First-principles data

1. β-Si3N4(0001) with 6.0 NH2 and 6.0 NH per nm², etch step (*N)2(*NH)SiF + HF(g) → (*N)2SiF2···*NH2 (HF adding across the Si-N back bond (to *NH); biaxially strained by -4%), 1.38 nm² cell: r2SCAN+rVV10 (remark: charges from the smooth valence density) transition-state Bader charge q of the reacting silicon atom 3.15 e, transition-state Bader charge q of the reacting nitrogen atom -1.91 e, transition-state Bader charge q of the reacting fluorine atom -0.82 e, transition-state Bader charge q of the reacting hydrogen atom 0.58 e